Calculated properties

compound & space group & system & functional & remark & result \\
\hline
Ru$_{2}$CoNi & P4/mmm & on the lattice of Fe2CoNi & PBE & doubtful & mean Fermi speed 2.768 10⁵ m/s \\
PtCoOSe & R3m & +2.25% uniaxial strain along [1-100], other dimensions held & PBE & - & mean Fermi speed 3.085 10⁵ m/s; strain-induced change in total energy 3.331 meV per atom; σ (uniaxial, tension positive) 3.519 GPa \\
TiTaN$_{2}$ & P4/mmm & - & r2SCAN & doubtful & mean Fermi speed 8.298 10⁵ m/s \\
NiCu2Zn & P4/mmm & +1.5% uniaxial strain along [001] & PBEsol & doubtful & mean Fermi speed 6.153 10⁵ m/s \\
NiSe (nickel selenide) & P4$_{2}$/mmc & -1.5% uniaxial strain along [001] & LDA & - & mean Fermi speed 2.048 10⁵ m/s \\
MnSnNSb & P3m1 & - & RPBE & - & mean Fermi speed 4.246 10⁵ m/s; largest single-site spin moment (m$_{max}$) 3.263 μB \\
PbGe & P6$_{3}$/mmc & at 4.5 GPa & PBE & doubtful & mean Fermi speed 9.435 10⁵ m/s \\
LaY & P3m1 & - & r2SCAN & doubtful & mean Fermi speed 2.295 10⁵ m/s \\
alpha-LiBi & - & at 1 GPa & PBEsol & - & mean Fermi speed 14.09 10⁵ m/s \\
MnFeNi & Imm2 & - & vdW-DF-cx & doubtful & mean Fermi speed 2.202 10⁵ m/s \\
HgZn$_{2}$Sn & F-43m & at 3 GPa & PBEsol & - & mean Fermi speed 11.72 10⁵ m/s \\
MoSb & P6$_{3}$/mmc & - & PBE & doubtful & mean Fermi speed 3.351 10⁵ m/s \\
NiAg & R-3m & at 1.5 GPa & PBE & - & mean Fermi speed 3.039 10⁵ m/s; largest single-site spin moment (m$_{max}$) 0.366 μB \\
YAlAs$_{2}$ & P4/mmm & on the lattice of ScAlAs2 & r²SCAN+rVV10 & - & mean Fermi speed 6.942 10⁵ m/s \\
L21 Co$_{2}$MnSb & - & - & PBE & - & mean Fermi speed 5.263 10⁵ m/s; largest single-site spin moment (m$_{max}$) 3.474 μB \\
GaSi2 & P-3m1 & on the lattice of GaAl2 & PW91 & doubtful & mean Fermi speed 11.32 10⁵ m/s \\